Au4SbPBi2 (No. 82)
functional: r2SCAN
enthalpy of formation: 0.11 eV atom⁻¹

Zn3SSe2 (No. 119), +2.4% biaxial strain in (001), no Poisson relaxation
functional: PBEsol+D3
calculated band gap: 1.38 eV

Hg5Mg2S7 (No. 160)
functional: PET-OMAD-S (machine-learned potential)
remark: without LO-TO splitting
top zone-centre optical mode: 356 cm-1

AlGa2BP4 (No. 38), uniaxial strain ε = -4.5% along [010]
functional: PBEsol
remark: doubtful
ε∞ (isotropic average): 10.59
polarization-averaged long-wavelength refractive index: 3.254

Na2Te5 (No. 12)
functional: r2SCAN
calculated band gap: 0.16 eV

HfZr2GeO8 (Cmm2), on the lattice of HfTi2GeO8
functional: HSE06
calculated band gap: 4.56 eV

GaAuZr6 (No. 200)
functional: WC
remark: doubtful: it includes the strain energy of another functional's geometry
enthalpy of formation: -0.38 eV atom⁻¹

Nb2HfN3 (No. 187)
functional: BEEF-vdW
density of states N(E) averaged over approximately EF ± 0.4 eV: 0.298 states/eV per atom

ZnSc2GeN4 (No. 82), +2.4% biaxial strain parallel to (110)
functional: PBEsol
energy difference ΔE with respect to the unstrained lattice: 10.52 meV atom⁻¹
mean in-plane stress σ∥ (positive = tensile): 5.627 GPa

Y4SeS3Te2 (C2)
functional: PBEsol
ε∞ (isotropic average): 7.462
polarization-averaged long-wavelength refractive index: 2.732

Mn2Pd2Sr2SiGe3 (No. 5)
functional: HISS
calculated band gap: 0.00 eV

Ta5NbC6 (No. 164)
functional: PET-OMat-S (machine-learned potential)
lowest optical-branch frequency at the BZ center (negative for an imaginary mode): 70.60 cm-1

TaNi (P4/mmm)
functional: PBEsol
C13: 181.2 GPa
C33: 316.0 GPa
C44: 113.0 GPa
Poisson's ratio (Hill): 0.381
longitudinal wave velocity of the polycrystalline aggregate: 4.590 km s⁻¹
isotropic aggregate VS: 2.017 km s⁻¹

Cu2La3 (No. 69)
functional: r2SCAN
mean atomic volume: 27.1 Å³ per atom

La6BiSe12 (R-3)
functional: r2SCAN
mean atomic volume: 31.4 Å³ per atom

SrBaGe4P4 (No. 10)
functional: optB88-vdW
remark: doubtful: it includes the strain energy of another functional's geometry
SrGe2P2–BaGe2P2 mixing energy (R-3m endmembers as reference): 1.975 meV atom⁻¹

TlTi2 (No. 139)
functional: PBEsol+DMFT
largest lasting magnetic moment of any d shell in the paramagnetic regime: 0.185 Bohr magnetons
maximum instantaneous local moment of a d shell: 1.681 Bohr magnetons
quasiparticle mass enhancement: 1.238

Ir2CoAl3 (P4/mmm)
functional: optB88-vdW
density of states N(E) averaged over approximately EF ± 0.2 eV: 0.279 states/eV per atom
DOS spin polarization near EF: 8.32 %
largest on-site spin moment: 0.346 Bohr magnetons

MnTaBa2O6 (No. 225)
functional: PBEsol+DMFT
remark: not the ground state
calculated band gap: 0.64 eV

NiCuGa (Amm2)
functional: SevenNet-l3i5 (machine-learned potential)
enthalpy of formation: -0.18 eV atom⁻¹

Mo6Ge2P (No. 189)
functional: PET-OMat-S (machine-learned potential)
mean atomic volume: 15.0 Å³ per atom

α-V2O5 (No. 59), +0.5% biaxial strain parallel to (001)
functional: PBEsol
energy difference ΔE with respect to the unstrained lattice: 0.489 meV atom⁻¹
mean in-plane stress σ∥ (positive = tensile): 1.273 GPa

CdAu3Y4 (No. 123), at the lattice parameters of Y4Au3Zn
functional: r2SCAN
mean NN distance: 3.064 angstrom
average Cd-site bond length (8 nearest neighbors): 3.186 angstrom

ZrNbW2C2 (Pm)
functional: PBEsol
lowest optical-branch frequency at the BZ center (negative for an imaginary mode): 122.4 cm-1
electron-phonon coupling constant λ: 0.380
electron mean free path λ (300 K): 7.146 nm